Computed values

Calculations on a neutral O monovacancy in strontium iron titanium oxide Sr2FeTiO6 (P4/mmm) with r²SCAN+U yield a change of the net moment by a vacancy of 2 μB.
Calculations on m-HfO2(−111) + 2 F + 1 H (structure 782706) with r2SCAN yield an energy from the start of -0.55 eV.
With r²SCAN+rVV10, we obtain for HgAs2O6 (P-31m) a magnetic moment of 0.00 μB per atom.
Calculations on InOCl (Pmmn) with r2SCAN yield an electron effective mass of 0.37 electron masses.
With PBE, we obtain for the Cl–Si(O)–NH–Si–OH dimer system subjected to +1.2% applied strain a strain and crowding energy of 0.42 eV per dimer and an ionisation energy of 5.18 eV.
With r²SCAN+U, we obtain for the barium yttrium nickel oxide BaY2NiO5 (Immm) a magnetic moment of 0.00 μB per atom.
Calculations on 4H-SiC, doped with 10^18.3 cm⁻³ Al, grown at 1700 °C with anion share 1 with HSE06 defect energies in mass action (remark: in holes, at the solubility limit) yield a log10 of the doping limit per cm³ of 18.47.
Calculations on a (10-10)-oriented surface of La-Ac compound La2Ac (P6/mmm) with PBE yield a work function of 2.90 eV.
With r²SCAN+rVV10, we obtain for a (110)-oriented surface of La-Pt compound LaPt (Pmma) a surface energy of 1.05 J/m².
Calculations on the (110) surface of K2PdTe2 (Immm) with r²SCAN+rVV10 yield a surface energy of 0.30 J/m².
With r2SCAN, we obtain for Tb2CrN2S2 (I4/mmm) (remark: 4f moments left out) a magnetic moment of 0.00 μB per atom.
With r2SCAN, we obtain for the actinium platinum germanide Ac2PtGe (Amm2) a magnetic moment of 0.00 μB per atom.